First-principles data

Calculations on monoclinic MgCd2Cl6 (space group C2/m) with HSE06+D3(BJ) yield a B_0 of 24 GPa.

With GGA-PBEsol, we obtain for tetragonal Pb2Zn2BiSbF2 (space group P4mm) a B_0 of 53 GPa.

With GGA-PBEsol, we obtain for Cs2LiInCl6 (space group P-3m1) a B_0 of 14 GPa.

Calculations on CdB (space group R-3m) with GGA-PBEsol yield a B_0 of 116 GPa.

Calculations on trigonal Co2AlSi2 (space group P-3m1) with r²SCAN yield a B_0 of 198 GPa.

Calculations on cubic Cs2NaCdF6 (space group Fm-3m) with r²SCAN yield a B_0 of 40 GPa.

Calculations on Ag2Hg2P2Se7S (space group P1) with PET-OMAD-S+D3(BJ) (machine-learned potential) yield a B_0 of 46 GPa.

With MACE-MPA-0 (machine-learned potential), we obtain for TiZrV2Si2 (space group I4mm) a B_0 of 138 GPa.

With HSE, we obtain for cubic IrRhZnSn (space group F-43m) a B_0 of 209 GPa.

With PET-OMAD-S (machine-learned potential), we obtain for chalcopyrite CuBS2 a B_0 of 122 GPa.

Calculations on tetragonal BeAg2SnTe4 (space group I-42m) with PET-OMAD-S (machine-learned potential) yield a B_0 of 47 GPa.

Calculations on monoclinic CsRb3K2Tl2Te4 (space group Pm) with PBE0-1/3 yield a B_0 of 11 GPa.